[PBE] WTiV2O8 (P2/m, monoclinic), -3% uniaxial strain along [001]: V/N = 10.6 Å^3/atom
[HSEsol] ordered Sc0.25Ga0.75N (P-6m2, hexagonal): calculated smallest valence-to-conduction band gap at the same k-point = 1.974 eV
[EAM (force field)] TiMoCu2 (P4mm, tetragonal) (remark: doubtful: it relaxed to a cell whose proportions differ from the given one's by over 8%): compression modulus = 127 GPa
[PET-OMat-S (machine-learned potential)] dizirconium carbide (R-3m, rhombohedral), on the lattice of Ti2C (remark: without LO-TO splitting): maximum zone-center phonon frequency (no LO-TO splitting) = 705 cm-1
[PBEsol] lead(II) chloride, 2D sheet, +0.5% uniaxial strain along a shortest lattice vector: electron affinity (EA) = 4.30 eV
[mBJ] ordered SnS0.5Se1.5 (P3m1, trigonal), -0.75% biaxial strain in the (0001) plane: CBM effective mass = 0.37 m₀
[LDA] mercury(II) fluoride (P4_2/mnm, tetragonal) (remark: doubtful: it relaxed to a cell whose proportions differ from the given one's by over 8%): formation enthalpy = -1.56 eV/atom; vs measured: HgF2 (Fm-3m): formation enthalpy = -100 kcal/mol (298 K)
[PBEsol] RuNiSi2 (P2_1, monoclinic), -1% uniaxial strain along [001]: E_strain = 1.044 meV atom⁻¹, longitudinal stress in uniaxial tension (+) or compression (−) = -2.689 GPa
[PET-OMat-S (machine-learned potential)] CaHg2Sb2 (I4/mmm), at 4 GPa: V/N = 26.8 Å^3/atom
[rev-vdW-DF2] SnZnS2 (P-6m2, hexagonal), on the lattice of PbZnS2: mean distance to the closest neighbouring atom = 2.446 Å, average of the 3 shortest interatomic distances from the Sn site = 2.647 Å
[PET-OMat-S (machine-learned potential)] ordered EuSe0.5Te0.5 (P4/mmm, tetragonal) (remark: without LO-TO splitting): maximum zone-center phonon frequency (no LO-TO splitting) = 136 cm-1
[PBE] TiWCu2 (Pmm2, orthorhombic): V/N = 14.4 Å^3/atom
[r2SCAN] cubic yttria, +2.4% biaxial strain in the (001) plane: CBM effective mass = 0.53 m₀
[SevenNet-l3i5 (machine-learned potential)] Y2S2Te (I41md): V/N = 36.8 Å^3/atom
[PBEsol+D3] Ag3Cu3N2 (P-4m2) (remark: doubtful: it includes the strain energy of another functional's geometry): formation enthalpy = 0.58 eV/atom
[PET-OMat-S (machine-learned potential)] ordered Zn0.5Hg0.5S (P3m1, trigonal), on the lattice of CdHgS2: stiffness matrix element C44 = 19.76 GPa, Poisson's ratio (Voigt–Reuss–Hill average) = 0.239, longitudinal sound velocity v_l (polycrystalline) = 3.321 km s⁻¹, speed of sound (shear waves, polycrystal) = 1.945 km s⁻¹, Debye temperature (elastic) = 215.1 K